Calculated properties

compound	space group	case	method	result	measured
gamma-CuI	F-43m, #216	-	B3LYP	theoretical band gap 3.3 eV	band gap 3.1 eV (zincblende)
Rh2Al5	P63/mmc, #194	biaxially strained by +1.5% in the (10-10) plane, cell otherwise fixed	PET-MAD-S 1.6 (machine-learned potential)	energy relative to the unstrained cell 6.542 meV/atom; mean in-plane stress, positive in tension 4.436 GPa	-
ordered Ga0.4Al0.6As	R3m, #160	(10-10) in-plane biaxial strain of -1.5%	DFT-PBE	lattice constant a 4.072 Å; lattice constant c 48.93 Å; density 4.272 g/cm³; mean distance to the nearest neighbour 2.459 Å; shortest distance from Al to its first shell of neighbours 2.455 Å; longest distance from Al to its first shell of neighbours 2.479 Å	-
ordered Mo0.75W0.25S2	Imm2, #44	uniaxially strained by +1.5% along [100], zero transverse strain	PBE+D3(BJ)	mean distance to the nearest neighbour 2.399 Å; shortest distance from W to its first shell of neighbours 2.397 Å; longest distance from W to its first shell of neighbours 2.413 Å	-
TaTiN2	Imm2, #44	Imm2 chemical order, 75% hetero-pairs	DFT-PBE	volume 10 Å³/atom	-
MgGeSb2	Pna21	-0.5% biaxial strain in the (001) plane	DFT-PBE	theoretical smallest direct gap 0.399 eV	-
WS2	-	sheet	rev-vdW-DF2	ionization energy 5.9 eV	-
ScCu2InO4	C2/m, #12	under uniaxial strain of -0.75% in the [001] direction	DFT-PBEsol	energy relative to the unstrained cell 0.376 meV/atom; uniaxial stress, positive in tension -1.008 GPa	-